Calculated properties

formula & symmetry & system & functional & remark & result \\
\hline
PtCo4Ni3 & Pmm2 & - & PBEsol+DMFT & - & largest paramagnetic-state d-shell local moment at long times 1.186 μ_B; largest unscreened (instantaneous) d-shell local moment 1.727 μ_B; effective mass enhancement 2.535 \\
Mn$_{4}$FePtPd$_{4}$ & P4mm & - & PBEsol & not the ground state; without LO-TO splitting & top zone-centre optical mode 284 1/cm \\
Ta$_{2}$W$_{3}$Co$_{4}$ & P$\bar{3}$m1 & - & HISS & - & calculated bandgap 0.00 eV \\
TaCu & Cmme & with the lattice vectors of TaAu & WC & - & density of states N(E) averaged over approximately E$_{F}$ ± 0.2 eV 0.854 states/eV per atom; mean Fermi velocity ⟨v$_{F}$⟩ 4.087 10⁵ m/s \\
SrCoCdGa$_{2}$ & P4/mmm & - & TM & - & reflectivity at 589 nm 52.84 %; refractive index n (λ = 589 nm) 4.076; imaginary refractive index (589 nm) 2.968; refractive index n (λ = 193 nm) 0.876; imaginary refractive index (193 nm) 1.951 \\
Pd$_{6}$AuCu & P4/mmm & - & SOGGA & - & calculated bandgap 0.00 eV \\
GaSe$_{2}$ & P1 & +1.6% strain applied along the [100] axis & TASK & - & electron band mass 0.30 m_e \\
CsPrS$_{2}$ & R$\bar{3}$m & at 1 GPa & HSE06 & - & density of states N(E) averaged over approximately E$_{F}$ ± 0.2 eV 0.641 states/eV per atom; spin polarisation near the Fermi level 100 %; highest spin moment of any atom 2.025 μ_B \\
LaPdCuLi & R3m & [11$\bar{2}$0]–[1$\bar{1}$00] shear strain: +3.6% & vdW-DF-cx & - & density of states N(E) averaged over approximately E$_{F}$ ± 0.2 eV 0.496 states/eV per atom; mean Fermi velocity ⟨v$_{F}$⟩ 4.337 10⁵ m/s \\
Ga$_{4}$NP$_{2}$As & Pm & - & PET-OMAD-S (machine-learned potential) & - & bulk modulus K 87 GPa \\
BeHg3TeS3 & Amm2 & - & HSE06 & - & E$_{onset}$ (α = 10 μm⁻¹) 2.649 eV; reflectivity at 589 nm 23.17 %; refractive index n (λ = 589 nm) 2.831; imaginary refractive index (589 nm) 0.249; refractive index n (λ = 193 nm) 2.268; imaginary refractive index (193 nm) 1.554 \\
Cd4SeTeS2 & Amm2, no. 38 & biaxially strained by -0.8% in the (100) plane & HSE06@PBE & - & calculated lowest direct band-gap energy E$_{dir}$ 1.141 eV \\